DFT results

PBEsol on r²SCAN+rVV10 geometries predicts that a free-standing (111) slab of polar orthorhombic (Pca21) ZrO2 with 5 cation layers (polar axis ∥ c, double-sided HCl adsorption at 1 per 46 Å² per face) (remark: not checked against measurements; it may have no barrier to the lower form; sensitive to the arrangement of H; only metastable) has a vacuum level offset ΔE_vac (positive polar face minus negative polar face) of -1.21 eV.
PBEsol on r²SCAN+rVV10 geometries predicts that a free-standing (111) slab of polar orthorhombic (Pca21) Hf0.5Zr0.5O2 with 5 cation layers (-1.5% in-plane biaxial strain, no adsorbates, polar axis along [001], Hf and Zr on alternating planes) (remark: not checked against measurements; it may have no barrier to the lower form; only metastable) has a vacuum level offset ΔE_vac (positive polar face minus negative polar face) of -1.96 eV.